MgTi2O4 in Imma; r2SCAN+U; Ti 3d PDOS per atom integrated over occupied states 2.2; occupied Ti 3d band center relative to the valence band maximum -3.60 eV; O 2p PDOS per atom integrated over occupied states 5.1; occupied O 2p band center relative to the valence band maximum -5.23 eV
trigonal UNaKBr6 in P-31c; r2SCAN+U; K 3p PDOS per atom integrated over occupied states 6.0; occupied K 3p band center relative to the valence band maximum -12.49 eV; U 6d PDOS per atom integrated over occupied states 2.2; U 5f PDOS per atom integrated over occupied states 2.8; occupied U 5f band center relative to the valence band maximum -0.64 eV; Br 4p PDOS per atom integrated over occupied states 5.4
trigonal Mn2CoO6 in P-31m; r2SCAN+U+rVV10; Co 3d PDOS per atom integrated over occupied states 6.9; occupied Co 3d band center relative to the valence band maximum -3.66 eV; Mn 3d PDOS per atom integrated over occupied states 4.8; occupied Mn 3d band center relative to the valence band maximum -3.83 eV; O 2p PDOS per atom integrated over occupied states 4.8; occupied O 2p band center relative to the valence band maximum -2.92 eV
rhombohedral LaTlNa2Br6 in R3; r2SCAN+rVV10; Br 4p PDOS per atom integrated over occupied states 5.5; occupied Br 4p band center relative to the valence band maximum -1.51 eV